Task: estimate the PET-OMAD-S (machine-learned potential) result for monoclinic H2Rb2Te (C2/c).
Answer: volume per atom 29.6 Å3/atom